First-principles data

Q: What does transition-state theory on RPBE//r2SCAN+rVV10 give for the reaction AlMe2Cl → AlMeCl* + Me* (dissociative adsorption) on bare TiN(100) surface (in-plane supercell area 1.16 nm²) (remark: r2SCAN+rVV10 missed its lab check on barriers; its electronic state is in doubt)?
A: The log10[k(100 °C)/s⁻¹], starting from the adsorbed state is -11.0, the log10[k(200 °C)/s⁻¹], starting from the adsorbed state is -5.9, the log10[k(300 °C)/s⁻¹], starting from the adsorbed state is -2.5 and the log10[k(400 °C)/s⁻¹], starting from the adsorbed state is -0.2.